Computed values

| Crystal | Case | Theory | Remark | O K-edge absorption threshold (taken at a cross-section of 0.25 Mb) [eV] | Centre of gravity of the oxygen K-edge X-ray absorption spectrum over 528–548 eV [eV] | Energy position E_max of the only O K-edge XAS maximum [eV] |
|---|---|---|---|---|---|---|
| low-density non-crystalline InGaZnO4 (mass density 5.53 g/cm³) | O atom (of a hydroxyl; neighbours Ga at 1.94 Å (which has 4 O), Zn at 2.08 Å (4 O), Zn at 2.11 Å (4 O); H at 0.986 Å; 0.99 Å from the defect) at interstitial H (charge +1; as a hydroxyl; nearest metals Zn at 2.5 Å, Ga at 2.5 Å, Zn at 2.5 Å, Ga at 2.7 Å and Zn at 3.0 Å), smeared by 1 eV, energy axis anchored to the peak position measured for ZnO | r2SCAN with a full core hole | such values missed their lab check; a learned potential made the glass | 534.52 | 539.33 | 537.4 |